compound; space group; functional; result
Sn₆SiO₈; No. 216; r²SCAN+rVV10; "hole effective mass in the heaviest direction 1.38 m_e; energy separation to the next band at the valence band maximum 1.35 eV; minimum energy separation to the next conduction band for states near the CBM 1.24 eV; closest approach in energy of the top valence band to the next lower band around the VBM 0.00 eV; absolute CBM offset between spin channels 0.00 eV; energy separation between the VBM and the opposite-spin valence band edge 0.00 eV"
LiMgAgHg; F-43m; linear response in PBEsol; electron-phonon coupling constant λ 0.44